According to r2SCAN, GaZr2 (I4/mcm) (in the unit cell of Zr2Ni) has a resistivity times mean free path, ρλ (along c) of 9.466 10⁻¹⁶ Ω m².
At the SevenNet-l3i5 (machine-learned potential) level, layered perovskite F4K2Mg shows a formation energy of -3.18 eV/atom.
According to PBEsol, AgCu2Ti (I-4m2) has an elastic Debye temperature of 317.6 K.
According to PBE+rVV10L, wurtzite boron phosphide ((11-20) biaxial strain, ε_∥ = +2.4%, ε_⊥ = 0) has a hole mass (harmonic mean over directions) of 0.361 m_e, an energy relative to the unstrained cell of 18.02 meV/atom and a mean in-plane stress, positive in tension of 9.874 GPa.